Calculated properties

rSCAN run on trigonal LiAu2 (P-3m1), +2.4% biaxial strain in the (0001) plane finished: density of states within about 0.2 eV of the Fermi energy = 0.238 states/eV per atom, mean Fermi speed = 12.40 10⁵ m/s
WC run on NiCu (Pm-3m), at 12 GPa (remark: doubtful) finished: density of states within about 0.2 eV of the Fermi energy = 1.214 states/eV per atom, spin polarization P close to the Fermi level = -36.81 %
PBE run on Hf2TiN3 (I4/mmm) (remark: doubtful) finished: density of states within about 0.2 eV of the Fermi energy = 0.351 states/eV per atom
PBE run on Hf3Zr2N5 (R-3m), -3% uniaxial strain along [010] finished: density of states within about 0.2 eV of the Fermi energy = 0.306 states/eV per atom, energy difference ΔE with respect to the unstrained lattice = 12.75 meV per atom, tension-positive uniaxial stress = -11.32 GPa
PBEsol run on tetragonal Cu3PTe4 (I-42m), -1% biaxial strain in the (100) plane finished: density of states within about 0.2 eV of the Fermi energy = 0.207 states/eV per atom, energy difference ΔE with respect to the unstrained lattice = 1.112 meV per atom, mean biaxial stress (tension positive) = -0.692 GPa
revTPSS run on monoclinic TiMoSi2 (P21/m), -3.6% uniaxial strain along [001] finished: density of states within about 0.2 eV of the Fermi energy = 0.411 states/eV per atom
PBE run on trigonal GeSiCSn (P3m1) finished: density of states within about 0.2 eV of the Fermi energy = 0.068 states/eV per atom
r²SCAN run on orthorhombic ordered Ta0.25Nb0.75W (Cmmm), +6.75% shear strain between [001] and [010] finished: density of states within about 0.2 eV of the Fermi energy = 0.674 states/eV per atom, energy difference ΔE with respect to the unstrained lattice = 25.25 meV per atom, σ_shear = 7.048 GPa
rSCAN run on L10 FeNi (P4/mmm), -1% biaxial strain in the (001) plane finished: density of states within about 0.2 eV of the Fermi energy = 0.575 states/eV per atom, mean Fermi speed = 5.466 10⁵ m/s, spin polarization P close to the Fermi level = -55.03 %, largest local spin magnetic moment μ_spin = 2.887 μB, energy difference ΔE with respect to the unstrained lattice = 1.993 meV per atom, mean biaxial stress (tension positive) = -2.724 GPa; vs experimental value: unstrained Fe0.5Ni0.5 (alloy, Fm-3m): ordered moment 2.54 μB (single crystal, for Fe, 300 K, disordered, neutron scattering)
PBEsol run on Ni3Cu4 (C2/m), +1.5% uniaxial strain along [010], other dimensions held (remark: doubtful) finished: density of states within about 0.2 eV of the Fermi energy = 0.848 states/eV per atom, spin polarization P close to the Fermi level = -16.10 %
RPBE run on orthorhombic ordered LaW0.5Mo0.5N3 (Pmm2), -1.2% uniaxial strain along [010] finished: density of states within about 0.2 eV of the Fermi energy = 0.088 states/eV per atom
GFN1-xTB (tight binding) run on trigonal MoSi3C4 (P3m1) finished: density of states within about 0.2 eV of the Fermi energy = 0.406 states/eV per atom
r²SCAN run on monoclinic RuPt2NiSi4 (Pm) finished: density of states within about 0.2 eV of the Fermi energy = 0.258 states/eV per atom, spin polarization P close to the Fermi level = 6.08 %, largest local spin magnetic moment μ_spin = 0.328 μB
PBE run on Ta2CN (P4/mmm) finished: density of states within about 0.2 eV of the Fermi energy = 0.363 states/eV per atom, mean Fermi speed = 9.679 10⁵ m/s
LDA run on trigonal GeSi3C3Sn (P3m1) finished: density of states within about 0.2 eV of the Fermi energy = 0.227 states/eV per atom
PBEsol run on ZnSiTe3, sheet finished: density of states within about 0.2 eV of the Fermi energy = 0.357 states/eV per atom